Formula  Symmetry  System  Functional  Remark  Result
NiPtO3  R3c  temperature: 300  Boltzmann equation in r2SCAN+U  without scattering by spins  κl,avg at T = 300 K from r²SCAN+U 43.5 W/m·K; lattice thermal conductivity along the least conductive direction at 300 K (BTE, r2SCAN+U) 41.21 W/m·K; ratio of maximum to minimum directional lattice thermal conductivity at 300 K from the Boltzmann transport equation with r2SCAN+U 1.16
TiSn2O4  P42/mbc  temperature: 300  Boltzmann equation in r2SCAN+U  -  κl,avg at T = 300 K from r²SCAN+U 4.01 W/m·K; lattice thermal conductivity along the least conductive direction at 300 K (BTE, r2SCAN+U) 2.72 W/m·K; ratio of maximum to minimum directional lattice thermal conductivity at 300 K from the Boltzmann transport equation with r2SCAN+U 2.42; r2SCAN+U BTE mode-averaged phonon linewidth normalized by frequency at 300 K 4.01 %; relative contribution of phonon coherences to the lattice thermal conductivity at 300 K (BTE, r2SCAN+U) 12.03 %
Cr2TiV2O10  P21/c  temperature: 300  Boltzmann equation in r2SCAN+U  without scattering by spins  κl,avg at T = 300 K from r²SCAN+U 12.4 W/m·K; lattice thermal conductivity along the least conductive direction at 300 K (BTE, r2SCAN+U) 8.39 W/m·K; ratio of maximum to minimum directional lattice thermal conductivity at 300 K from the Boltzmann transport equation with r2SCAN+U 1.77
GdTiTaO6  Pna21  temperature: 300  Boltzmann equation in r2SCAN+U  without scattering by spins  κl,avg at T = 300 K from r²SCAN+U 5.65 W/m·K; lattice thermal conductivity along the least conductive direction at 300 K (BTE, r2SCAN+U) 4.38 W/m·K; ratio of maximum to minimum directional lattice thermal conductivity at 300 K from the Boltzmann transport equation with r2SCAN+U 1.66
CoMn2O3  P42/mmc  temperature: 300  Boltzmann equation in r2SCAN+U  without scattering by spins  κl,avg at T = 300 K from r²SCAN+U 6.87 W/m·K; lattice thermal conductivity along the least conductive direction at 300 K (BTE, r2SCAN+U) 6.31 W/m·K; ratio of maximum to minimum directional lattice thermal conductivity at 300 K from the Boltzmann transport equation with r2SCAN+U 1.26
normal spinel Mg2TiO4  Fd-3m  temperature: 300  Boltzmann equation in r2SCAN+U  -  κl,avg at T = 300 K from r²SCAN+U 28.5 W/m·K; lattice thermal conductivity along the least conductive direction at 300 K (BTE, r2SCAN+U) 28.50 W/m·K; ratio of maximum to minimum directional lattice thermal conductivity at 300 K from the Boltzmann transport equation with r2SCAN+U 1.00; r2SCAN+U BTE mode-averaged phonon linewidth normalized by frequency at 300 K 0.92 %; relative contribution of phonon coherences to the lattice thermal conductivity at 300 K (BTE, r2SCAN+U) 2.54 %
CuPd3O4  Pmna  temperature: 300  Boltzmann equation in r2SCAN+U  without scattering by spins  κl,avg at T = 300 K from r²SCAN+U 55.4 W/m·K; lattice thermal conductivity along the least conductive direction at 300 K (BTE, r2SCAN+U) 50.53 W/m·K; ratio of maximum to minimum directional lattice thermal conductivity at 300 K from the Boltzmann transport equation with r2SCAN+U 1.15
PbCuGe2O6  P21/c  temperature: 300  Boltzmann equation in r2SCAN+U  without scattering by spins  κl,avg at T = 300 K from r²SCAN+U 1.88 W/m·K; lattice thermal conductivity along the least conductive direction at 300 K (BTE, r2SCAN+U) 1.42 W/m·K; ratio of maximum to minimum directional lattice thermal conductivity at 300 K from the Boltzmann transport equation with r2SCAN+U 1.69
GaCrTeO6  P42nm  temperature: 300  Boltzmann equation in r2SCAN+U  without scattering by spins  κl,avg at T = 300 K from r²SCAN+U 27.6 W/m·K; lattice thermal conductivity along the least conductive direction at 300 K (BTE, r2SCAN+U) 26.42 W/m·K; ratio of maximum to minimum directional lattice thermal conductivity at 300 K from the Boltzmann transport equation with r2SCAN+U 1.13
Cu3WO6  Pa-3  temperature: 300  Boltzmann equation in r2SCAN+U  without scattering by spins  κl,avg at T = 300 K from r²SCAN+U 1.84 W/m·K; lattice thermal conductivity along the least conductive direction at 300 K (BTE, r2SCAN+U) 1.84 W/m·K; ratio of maximum to minimum directional lattice thermal conductivity at 300 K from the Boltzmann transport equation with r2SCAN+U 1.00
MgZnNi3O8  R-3m  temperature: 300  Boltzmann equation in r2SCAN+U  -  κl,avg at T = 300 K from r²SCAN+U 18.7 W/m·K; lattice thermal conductivity along the least conductive direction at 300 K (BTE, r2SCAN+U) 7.42 W/m·K; ratio of maximum to minimum directional lattice thermal conductivity at 300 K from the Boltzmann transport equation with r2SCAN+U 3.28; r2SCAN+U BTE mode-averaged phonon linewidth normalized by frequency at 300 K 1.10 %; relative contribution of phonon coherences to the lattice thermal conductivity at 300 K (BTE, r2SCAN+U) 1.97 %
double perovskite Ba2MnWO6  Fm-3m  temperature: 300  Boltzmann equation in r2SCAN+U  without scattering by spins  κl,avg at T = 300 K from r²SCAN+U 4.30 W/m·K; lattice thermal conductivity along the least conductive direction at 300 K (BTE, r2SCAN+U) 4.30 W/m·K; ratio of maximum to minimum directional lattice thermal conductivity at 300 K from the Boltzmann transport equation with r2SCAN+U 1.00
Cu3GeO4  C2/m  temperature: 300  Boltzmann equation in r2SCAN+U  without scattering by spins  κl,avg at T = 300 K from r²SCAN+U 24.2 W/m·K; lattice thermal conductivity along the least conductive direction at 300 K (BTE, r2SCAN+U) 11.81 W/m·K; ratio of maximum to minimum directional lattice thermal conductivity at 300 K from the Boltzmann transport equation with r2SCAN+U 2.79
trirutile Ta2VO6  -  temperature: 300  Boltzmann equation in r2SCAN+U  without scattering by spins  κl,avg at T = 300 K from r²SCAN+U 9.90 W/m·K; lattice thermal conductivity along the least conductive direction at 300 K (BTE, r2SCAN+U) 9.06 W/m·K; ratio of maximum to minimum directional lattice thermal conductivity at 300 K from the Boltzmann transport equation with r2SCAN+U 1.14
VO  P63/mmc  temperature: 300  Boltzmann equation in r2SCAN+U  without scattering by spins  κl,avg at T = 300 K from r²SCAN+U 57.7 W/m·K; lattice thermal conductivity along the least conductive direction at 300 K (BTE, r2SCAN+U) 56.04 W/m·K; ratio of maximum to minimum directional lattice thermal conductivity at 300 K from the Boltzmann transport equation with r2SCAN+U 1.09
Mg2Ni3O8  R-3m  temperature: 300  Boltzmann equation in r2SCAN+U  -  κl,avg at T = 300 K from r²SCAN+U 33.6 W/m·K; lattice thermal conductivity along the least conductive direction at 300 K (BTE, r2SCAN+U) 12.18 W/m·K; ratio of maximum to minimum directional lattice thermal conductivity at 300 K from the Boltzmann transport equation with r2SCAN+U 3.63; r2SCAN+U BTE mode-averaged phonon linewidth normalized by frequency at 300 K 0.54 %; relative contribution of phonon coherences to the lattice thermal conductivity at 300 K (BTE, r2SCAN+U) 0.81 %
Ba3CdCo2O6  C2  temperature: 300  Boltzmann equation in r2SCAN+U  without scattering by spins  κl,avg at T = 300 K from r²SCAN+U 1.75 W/m·K; lattice thermal conductivity along the least conductive direction at 300 K (BTE, r2SCAN+U) 1.47 W/m·K; ratio of maximum to minimum directional lattice thermal conductivity at 300 K from the Boltzmann transport equation with r2SCAN+U 1.36
pyrochlore Lu2Mn2O7  -  temperature: 300  Boltzmann equation in r2SCAN+U  without scattering by spins  κl,avg at T = 300 K from r²SCAN+U 4.47 W/m·K; lattice thermal conductivity along the least conductive direction at 300 K (BTE, r2SCAN+U) 4.47 W/m·K; ratio of maximum to minimum directional lattice thermal conductivity at 300 K from the Boltzmann transport equation with r2SCAN+U 1.00
delafossite CuRhO2  R-3m  temperature: 300  Boltzmann equation in r2SCAN+U  -  κl,avg at T = 300 K from r²SCAN+U 73.6 W/m·K; lattice thermal conductivity along the least conductive direction at 300 K (BTE, r2SCAN+U) 68.00 W/m·K; ratio of maximum to minimum directional lattice thermal conductivity at 300 K from the Boltzmann transport equation with r2SCAN+U 1.12; r2SCAN+U BTE mode-averaged phonon linewidth normalized by frequency at 300 K 0.75 %; relative contribution of phonon coherences to the lattice thermal conductivity at 300 K (BTE, r2SCAN+U) 0.09 %
Lu2MoO6  C2/c  temperature: 300  Boltzmann equation in r2SCAN+U  -  κl,avg at T = 300 K from r²SCAN+U 2.73 W/m·K; lattice thermal conductivity along the least conductive direction at 300 K (BTE, r2SCAN+U) 2.36 W/m·K; ratio of maximum to minimum directional lattice thermal conductivity at 300 K from the Boltzmann transport equation with r2SCAN+U 1.40; average frequency-normalised phonon broadening at 300 K at the r2SCAN+U level 2.5 %; relative contribution of phonon coherences to the lattice thermal conductivity at 300 K (BTE, r2SCAN+U) 20.23 %
FeF4  Fdd2  temperature: 300  Boltzmann equation in r2SCAN+U  without scattering by spins  κl,avg at T = 300 K from r²SCAN+U 2.79 W/m·K; lattice thermal conductivity along the least conductive direction at 300 K (BTE, r2SCAN+U) 1.79 W/m·K; ratio of maximum to minimum directional lattice thermal conductivity at 300 K from the Boltzmann transport equation with r2SCAN+U 1.97
CuBe2AlO4  P-3m1  temperature: 300  Boltzmann equation in r2SCAN+U  -  κl,avg at T = 300 K from r²SCAN+U 84.9 W/m·K; lattice thermal conductivity along the least conductive direction at 300 K (BTE, r2SCAN+U) 51.14 W/m·K; ratio of maximum to minimum directional lattice thermal conductivity at 300 K from the Boltzmann transport equation with r2SCAN+U 1.99; r2SCAN+U BTE mode-averaged phonon linewidth normalized by frequency at 300 K 0.56 %; relative contribution of phonon coherences to the lattice thermal conductivity at 300 K (BTE, r2SCAN+U) 0.38 %
K2Cu3(SeO3)4  P-1  temperature: 300  Boltzmann equation in r2SCAN+U  without scattering by spins  κl,avg at T = 300 K from r²SCAN+U 1.04 W/m·K; lattice thermal conductivity along the least conductive direction at 300 K (BTE, r2SCAN+U) 0.64 W/m·K; ratio of maximum to minimum directional lattice thermal conductivity at 300 K from the Boltzmann transport equation with r2SCAN+U 2.59
NiCr2GeO6  R3  temperature: 300  Boltzmann equation in r2SCAN+U  without scattering by spins  κl,avg at T = 300 K from r²SCAN+U 23.7 W/m·K; lattice thermal conductivity along the least conductive direction at 300 K (BTE, r2SCAN+U) 23.61 W/m·K; ratio of maximum to minimum directional lattice thermal conductivity at 300 K from the Boltzmann transport equation with r2SCAN+U 1.02